Calculated properties

At the r2SCAN on HSE06 geometries level, Au on Si's site next to N on Si's site in diamond cubic Si [Fd-3m] (charge 0, spin 1, about C3v symmetry, nucleus: Si with 4 Si at 2.34 to 2.36 Å, 3.82 Å from the atom with the most spin, mean of 3 alike) (remark: the ground state is unsure) shows a net spin on the atom (in its Voronoi cell) of 0.005 electrons. According to r2SCAN on HSE06 geometries, Fe_Si in 4H-SiC (4H polytype, charge -1, spin 5/2, on the hexagonal site of Si, about C3v symmetry, nucleus: C with 3 Si at 1.84 to 1.85 Å and 1 Fe at 2.01 Å, 2.01 Å from the atom with the most spin) has a net spin on the atom (in its Voronoi cell) of 0.154 electrons.